1. oxygen vacancy occupied by one hydrogen atom in amorphous InGaZnO4 (quench rate 270 K/ps), mean over 3 sites with 2 In + 1 Ga + 1 Zn around the site: HSE06 (remark: a learned potential made the glass; not checked against measurements; the RPA puts such levels lower in energy; leaves out sites that trap nothing; some of its traps are shallow in r2SCAN, and may ionise in a larger cell) E_CBM - E(+/−) -0.73 eV, thermodynamic transition level ε(+1/-1) measured downwards from the CBM, after any downhill hop in each charge state -0.79 eV